DFT results

With DFT (r2SCAN), we obtain for Ti3Au (space group I4/mmm) (remark: doubtful) an average Fermi velocity of 1.906 10⁵ m/s.
With hybrid DFT (HSE06), we obtain for WC (space group Fm-3m) (remark: doubtful) an average Fermi velocity of 8.496 10⁵ m/s.
With vdW-DF2, we obtain for L12 TiPt3 an average Fermi velocity of 2.009 10⁵ m/s.
Calculations on Ru2AlCu (space group R-3m) (on the lattice of Ru2NiCu) with hybrid DFT (HSE06) yield an average Fermi velocity of 4.065 10⁵ m/s.